| crystal | symmetry | case | method | remark | result |
|---|---|---|---|---|---|
| hexagonal AuRhO2 | P63/mmc | (10-10)-oriented surface, t_film = 13.3 Å | HSE06 hybrid DFT | - | mean nearest-neighbour distance 2.020 Å; film thickness (nucleus to nucleus) 12.29 Å; shortest interatomic distance 1.964 Å |
| tetragonal LaScRhSi2 | I-4m2 | Al substituting for Si, 1 in every 10 substituted | r²SCAN+SOC | - | substitution energy 0.99 eV |
| tetragonal V2Te | P4/nmm | Se substituting for Te, 1 in every 8 substituted | rVV10 | - | density of states N(E) averaged over approximately EF ± 0.4 eV 0.873 states/eV per atom |
| tetragonal MgSc4Ag5 | P4/mmm | Zr substituting for Sc (site 2 of 2), 1 in every 16 substituted | r²SCAN+D3(BJ) | - | density of states N(E) averaged over approximately EF ± 0.4 eV 0.779 states/eV per atom |
| triclinic Ga6Al2P7Sb | P1 | Mg substituting for Al (next to 2 P and 2 Sb), 1 in every 4 substituted | BLYP | doubtful: it includes the strain energy of another functional's geometry | substitution energy 0.59 eV |
| monoclinic Y4Ir4Ga | C2/m | neutral interstitial Ir, pure-element reservoirs, 27-atom supercell | optB88-vdW | doubtful: it includes the strain energy of another functional's geometry | E_form 1.52 eV |
| trigonal MgIn6Sn2 | P-3m1 | - | optB88-vdW | doubtful | density of states N(E) averaged over approximately EF ± 0.2 eV 0.404 states/eV per atom |
| tetragonal Y2Ni2O5 | P42/m | - | DFT (PBEsol) | - | E_form -2.42 eV/atom |
| monoclinic VNiGe | P21/m | - | MACE-MPA-0 (machine-learned potential) | - | volume per atom 12.9 Å³ per atom |
| monoclinic Pt3Sn2SeS9 | Cm | isolated sheet, number of layers: 1 | HSE06+D3(BJ) | doubtful | ionisation energy 6.39 eV |
| tetragonal NbRu3Si2 | P4/mmm | - | DFT-LDA | doubtful | density of states N(E) averaged over approximately EF ± 0.4 eV 0.560 states/eV per atom |
| tetragonal Rh2NiPtGe2 | P-4m2 | - | optB86b-vdW | - | density of states N(E) averaged over approximately EF ± 0.4 eV 0.451 states/eV per atom; mixing enthalpy with respect to F-43m RhPtGe and F-43m RhNiGe 11.23 meV/atom |